crystal & case & method & remark & distance from the attacked Hf to the leaving O [Å] & distance from the attacked Hf to the molecule's attacking H [Å] & distance from the molecule's attacking H to the transferred H [Å] & distance from the leaving O to the transferred H [Å] \\
\hline
amorphous Hf2Si2O5N2 & reaction Hf-O + H2 → Hf-H + H-O of one molecule with one Hf-O bond, at one 2.33 Å bond picked as typical, with the attacked Hf bonded to 5 O and 2 N, and the leaving O to 1 Si and 2 Hf at angles of 87° and 108° to the bond, with the molecule beside it, before it reacts & r2SCAN+rVV10 & a learned potential made the glass & 2.34 & 3.47 & 0.76 & 1.98 \\